{"formula": "gaseous IrS3", "case": "name: iridium trisulfide", "xc": "G0W0@ωB97X-D3(BJ)//ωB97X-D3(BJ)", "remark": "not checked against measurements; spin-contaminated", "binding energy of occupied level 13, counted from the highest, with levels of like energy grouped [eV]": 21.4, "binding energy of occupied level 14, counted from the highest, with levels of like energy grouped [eV]": 21.8, "binding energy of occupied level 15, counted from the highest, with levels of like energy grouped [eV]": 22.6}
{"formula": "In-Ga-Zn oxide (amorphous, 3:1:1 metal atomic ratio)", "case": "In atom (bonded to 5 O; to 6 O without the defect; 2.41 Å from the defect) at an O vacancy holding one H (charge +1; as H on metal; the missing O was bonded to 3 In and 1 Zn; nearest metals In at 2.1 Å, In at 2.2 Å, Zn at 2.2 Å, In at 2.4 Å and Ga at 2.9 Å)", "xc": "r2SCAN meta-GGA", "remark": "such values missed their lab check, which had only other elements; a learned potential made the glass", "¹¹⁵In C_Q [MHz]": -222, "η_Q": 0.48}
{"formula": "polar orthorhombic Hf0.75Zr0.25O2 with Ge substituting for 3.12% of the cations", "case": "stress-free, one quasi-random Hf23Zr8GeO64 cell, uniform polarization reversal with the polar and spacer layers swapping roles", "xc": "r2SCAN+rVV10", "mean anion shift relative to the cation sublattice [Å]": 0.532, "effective charge of an anion over its travel [e]": -1.94}
{"formula": "adsorbate-free Mo(110)", "case": "N atom (bonded to 2 C and Hf) of intact adsorbed Hf(NEt2)4, coverage 0.65 per nm²", "xc": "PBEsol ΔSCF on r2SCAN+rVV10 geometries", "remark": "its lab check passed, but had no case like this; the hole is probably overscreened in this small cell; a charge-transfer final state, so the main line may lie higher", "E_B(N 1s) (E_F = 0, calibrated to one experimental line) [eV]": 398.13}
{"formula": "α-cristobalite SiO2(101) with 4.9 single silanols per nm²", "case": "reaction Ge-O-H* + InMe3 → Ge-O-InMe2* + CH4 (next cycle's ligand exchange; following O-H* + GeCl4 → O-GeCl3* + HCl and then O-GeCl3* + H2O → O-GeCl2(OH)* + HCl and then O-GeCl2(OH)* + H2O → O-GeCl(OH)2* + HCl and then O-GeCl(OH)2* + H2O → O-Ge(OH)3* + HCl; the grafted Ge is bonded to one O of the surface), 1.63 nm² cell", "xc": "r2SCAN+rVV10", "In–O interatomic distance for the new bond in the product structure [Å]": 2.12}
{"formula": "a Si vacancy near the interface of SiO2 on 4H-SiC(1-100)", "case": "1.0 Å into the 4H-SiC from interface 1, at a site bonded to 3 C + 1 O", "xc": "HSE06 hybrid DFT", "remark": "one site in one model; the defect moves or rebonds away from this site; includes a wider rearrangement of the stack; this method missed its lab check", "vertical 0 → -1 trap level referenced to the VBM of 4H-SiC [eV]": 2.86, "energy gained by relaxing the defect in charge state -1 from the geometry of charge state 0 [eV]": 0.60, "vertical -1 → 0 trap level referenced to the VBM of 4H-SiC [eV]": 1.64, "energy gained by relaxing the defect in charge state 0 from the geometry of charge state -1 [eV]": 0.63, "configuration-coordinate difference ΔQ between the 0 and -1 charge states [amu^½ Å]": 1.3}
{"formula": "amorphous In-Ga-Zn oxide (In:Ga:Zn = 1:3:6)", "case": "Zn atom (bonded to 4 O; 3.69 Å from the defect) at an O vacancy with one H 2.9 Å away (charge -1; as H on metal; the missing O was bonded to 1 Ga and 3 Zn; the metals nearest to the vacant site are Zn at 1.7 Å, Ga at 1.7 Å, Zn at 1.7 Å, Zn at 2.6 Å and Zn at 2.9 Å)", "xc": "HSE06 on r2SCAN geometries", "remark": "such values missed their lab check; a learned potential made the glass; metals trap two of the electrons, and in HSE06 such forms are almost never as stable as charge +1", "⁶⁷Zn quadrupolar coupling constant C_Q [MHz]": -21.3}
{"formula": "diamond (Fd-3m) with Tl_C defects at a concentration of 2.8×10²¹ cm⁻³ (site fraction 1.56%)", "case": "periodic array of neutral dopants, at the undoped r2SCAN lattice, no spin-orbit coupling", "xc": "HSE06 on r2SCAN geometries", "remark": "not checked against measurements; the valence band edge is ill-defined", "ΔE on doping, lowest split VBM level (majority spin) [eV]": -0.715, "spectral weight w of the lowest-lying sublevel of the majority-spin valence-band edge [%]": 62, "change in energy with doping of the next-to-lowest level split from the top of the valence band, for majority spin [eV]": 1.225, "spectral weight of the second-lowest majority-spin level derived from the valence-band edge [%]": 32}